TiF<sub>4</sub> (titanium tetrafluoride) [P2<sub>1</sub>/c] was studied in r2SCAN+rVV10, where its conduction-band effective mass along b equals 2.8 m_e and its electron effective mass m<sub>e</sub>* along the c direction equals 4.2 m_e.
PbYF5 [C2/c] was studied in r²SCAN, where its m<sub>e</sub>* (18° from [001]) equals 0.63 m_e, its electron effective mass at 18° from the normal to the bc plane equals 0.84 m_e and its conduction-band effective mass along b equals 1.1 m_e.
Li<sub>3</sub>Nd<sub>2</sub>YSe<sub>6</sub> [C2/m] was studied in r²SCAN, where its conduction-band effective mass along b equals 0.43 m_e, its conduction-band effective mass along a equals 0.43 m_e and its effective electron mass along c* equals 0.52 m_e.
KPuTiO<sub>6</sub> [P-31c] was studied in r²SCAN, where its effective mass of electrons in the (001) plane equals 26 m_e.
C<sub>14</sub>H<sub>15</sub>FN<sub>2</sub>O<sub>2</sub>S [P-1] was studied in r2SCAN+rVV10, where its electron effective mass at 15° from the normal to the bc plane equals 4.8 m_e, its effective mass of electrons at an angle of 14° to the crystallographic b axis equals 8.2 m_e and its electron effective mass along a direction 4° from the reciprocal axis c* equals 39 m_e.
Within r2SCAN+rVV10, K<sub>2</sub>C<sub>4</sub>O<sub>2</sub>S<sub>2</sub>·2H<sub>2</sub>O [P2<sub>1</sub>/c] is found to have an electron effective mass m<sub>e</sub>* along the c direction of 0.26 m_e and a conduction-band effective mass along b of 1.4 m_e.
SbP2O7 [P21] was studied in r²SCAN, where its conduction-band effective mass along b equals 0.90 m_e, its effective electron mass at 3° to the [10−1] direction equals 2.2 m_e and its effective electron mass at 19° to the [101] direction equals 12 m_e.
SrNp(PO<sub>4</sub>)<sub>2</sub> [Cmce] was studied in r²SCAN, where its conduction-band effective mass along a equals 8.5 m_e and its conduction-band effective mass along b equals 10 m_e.
Within r2SCAN+U, NaLiMoCl6 [P-31c] is found to have an effective mass of electrons in the (001) plane of 2.5 m_e and an electron effective mass m<sub>e</sub>* along the c direction of 2.0 m_e.
Within r²SCAN, Tl<sub>2</sub>MgSiS<sub>4</sub> [I-42m] is found to have an effective mass of electrons in the (001) plane of 0.61 m_e and an electron effective mass m<sub>e</sub>* along the c direction of 0.16 m_e.
C<sub>18</sub>H<sub>15</sub>ClN<sub>2</sub>O<sub>2</sub> [P-1] was studied in r2SCAN+rVV10, where its m<sub>e</sub>* (12° from [001]) equals 4.4 m_e and its conduction-band effective mass 15° off the ac-plane normal equals 12 m_e.
Within r2SCAN+U, Na2MnF4 [Pbam] is found to have an electron effective mass m<sub>e</sub>* along the c direction of 0.56 m_e, a conduction-band effective mass along a of 0.59 m_e and a conduction-band effective mass along b of 0.61 m_e.
Within r2SCAN+rVV10, ScPuBr<sub>4</sub> [P-1] is found to have a m<sub>e</sub>* (9° from [001]) of 0.69 m_e, a m<sub>e</sub>* at 11° from a of 1.8 m_e and a conduction-band effective mass 4° off the ac-plane normal of 13 m_e.
Within r²SCAN, Sc<sub>2</sub>Se<sub>3</sub> (scandium(III) selenide) [R-3c] is found to have an effective mass of electrons in the (001) plane of 1.3 m_e and an electron effective mass m<sub>e</sub>* along the c direction of 2.7 m_e.
Within r²SCAN, CsTb(CO<sub>3</sub>)<sub>2</sub> [C2/c] is found to have a m<sub>e</sub>* at 9° from a of 0.87 m_e, a conduction-band effective mass along b of 1.1 m_e and an electron effective mass along a direction 9° from the reciprocal axis c* of 1.8 m_e.
Within r2SCAN+U, BaDy<sub>2</sub>CoO<sub>5</sub> [Pnma] is found to have an electron effective mass m<sub>e</sub>* along the c direction of 4.3 m_e, a conduction-band effective mass along b of 5.1 m_e and a conduction-band effective mass along a of 6.3 m_e.